{"formula": "Ti₆FeIn₂", "sg": "P6̄2m, No. 189", "xc": "r2SCAN+SOC", "N(E) within ~0.4 eV of E_F [states/eV per atom]": 1.096}
{"formula": "2H-tantalum(IV) selenide", "sg": "P6₃/mmc, No. 194", "case": "substitutional niobium on the tantalum site (NbTa), 1 in 8", "xc": "LDA", "remark": "doubtful: the cells may differ in a second way, such as a distortion that only some of them made, so their differences needn't come from the stated change", "N(E) within ~0.4 eV of E_F [states/eV per atom]": 0.645}
{"formula": "Ta2NbCN2", "sg": "P3m1", "xc": "r2SCAN+SOC", "N(E) within ~0.4 eV of E_F [states/eV per atom]": 0.404}
{"formula": "MnRuBi2P2", "sg": "Pm", "xc": "PBEsol+SOC", "N(E) within ~0.4 eV of E_F [states/eV per atom]": 0.602, "largest atomic spin magnetic moment [Bohr magnetons]": 2.808, "highest atom-resolved orbital moment m_L in absolute value [Bohr magnetons]": 0.012}